DFT results

## trigonal Mg2Pd4In3 [P-3m1]
r²SCAN results
wavelength (dip in reflectance): 580 nm
reflectance (dip in reflectance): 38 %

## trigonal Hf2C [P-3m1]
r²SCAN results
wavelength (dip in reflectance): 510 nm
reflectance (dip in reflectance): 28 %

## HfNbSe4 [P2/m]
r²SCAN+rVV10 results
wavelength (dip in reflectance): 420 nm
reflectance (dip in reflectance): 22 %

## tetragonal Ti2PtZn2 [I4/mmm]
r²SCAN results
wavelength (dip in reflectance): 460 nm
reflectance (dip in reflectance): 45 %

## monoclinic La6As3SeS2 [C2/m]
r²SCAN+rVV10 results
wavelength (dip in reflectance): 390 nm
reflectance (dip in reflectance): 24 %

## orthorhombic Ba2PdPt2 [Immm]
r²SCAN results
wavelength (dip in reflectance): 460 nm
reflectance (dip in reflectance): 41 %

## monoclinic La4SiAsTe2 [P2/m]
r²SCAN+rVV10 results
wavelength (dip in reflectance): 630 nm
reflectance (dip in reflectance): 27 %

## Sc4PdPt2 [R-3m]
r²SCAN results
wavelength (dip in reflectance): 410 nm
reflectance (dip in reflectance): 29 %

## LiYCuIn [F-43m]
r²SCAN results
wavelength (dip in reflectance): 450 nm
reflectance (dip in reflectance): 42 %

## tetragonal La2Pd3CuP4 [P-4m2]
r²SCAN results
wavelength (dip in reflectance): 660 nm
reflectance (dip in reflectance): 37 %

## TaFeRhPt [Pmmm]
r²SCAN results
wavelength (dip in reflectance): 390 nm
reflectance (dip in reflectance): 57 %

## monoclinic Mg8IrAu2 [C2/m]
r²SCAN results
wavelength (dip in reflectance): 570 nm
reflectance (dip in reflectance): 59 %

## orthorhombic Sc2ZrP3 [Pnma]
r²SCAN results
wavelength (dip in reflectance): 700 nm
reflectance (dip in reflectance): 33 %

## hexagonal RuBr3 [P6_3/mcm]
r²SCAN+rVV10 results
wavelength (dip in reflectance): 390 nm
reflectance (dip in reflectance): 16 %

## MgAg3Al2 [P4/mmm]
r²SCAN results
wavelength (dip in reflectance): 520 nm
reflectance (dip in reflectance): 68 %

## tetragonal NiAu2Zn4 [I4/mmm]
r²SCAN results
wavelength (dip in reflectance): 390 nm
reflectance (dip in reflectance): 42 %

## Sc2Cu6Al [P-3m1]
r²SCAN results
wavelength (dip in reflectance): 400 nm
reflectance (dip in reflectance): 43 %

## YNi6As4 [P-6m2]
r²SCAN results
wavelength (dip in reflectance): 420 nm
reflectance (dip in reflectance): 41 %

## cubic LaIn2 [Fd-3m]
r²SCAN results
wavelength (dip in reflectance): 480 nm
reflectance (dip in reflectance): 50 %

## orthorhombic Ag2In [Cmcm]
r²SCAN results
wavelength (dip in reflectance): 610 nm
reflectance (dip in reflectance): 62 %

## trigonal La2Au7Al12 [P-3]
r²SCAN results
wavelength (dip in reflectance): 390 nm
reflectance (dip in reflectance): 54 %

## CoRhTe4 [P2/m]
r²SCAN+rVV10 results
wavelength (dip in reflectance): 680 nm
reflectance (dip in reflectance): 50 %

## hexagonal Ca4RhCuZn2 [P-6m2]
r²SCAN+rVV10 results
wavelength (dip in reflectance): 460 nm
reflectance (dip in reflectance): 50 %

## MgVRh2 [Fm-3m]
r²SCAN results
wavelength (dip in reflectance): 520 nm
reflectance (dip in reflectance): 54 %

## Ag5Br4F2 [C2/m]
r²SCAN+rVV10 results
wavelength (dip in reflectance): 640 nm
reflectance (dip in reflectance): 8 %

## tetragonal ZrPtIn5 [P4/mmm]
r²SCAN results
wavelength (dip in reflectance): 610 nm
reflectance (dip in reflectance): 54 %

## tetragonal Mn2NbGa [P4/mmm]
r²SCAN results
wavelength (dip in reflectance): 530 nm
reflectance (dip in reflectance): 47 %

## tetragonal FeCuZn [I4mm]
r²SCAN results
wavelength (dip in reflectance): 410 nm
reflectance (dip in reflectance): 42 %

## cubic FeRuPtGa [F-43m]
r²SCAN results
wavelength (dip in reflectance): 530 nm
reflectance (dip in reflectance): 51 %

## tetragonal Fe5Rh4Ir [P4/mmm]
r²SCAN results
wavelength (dip in reflectance): 570 nm
reflectance (dip in reflectance): 53 %

## trigonal BaScPt2Ga2 [P-3m1]
r²SCAN results
wavelength (dip in reflectance): 520 nm
reflectance (dip in reflectance): 44 %

## CsMn2P2 [I4/mmm]
r²SCAN results
wavelength (dip in reflectance): 520 nm
reflectance (dip in reflectance): 24 %